Simulation summary

| Crystal | Symmetry | Method | E_mix (ref. SiS and GeS, both Cmc21) [meV atom⁻¹] |
|---|---|---|---|
| ordered Si0.5Ge0.5S | Cm | HSE06+D3(BJ) | 10.30 |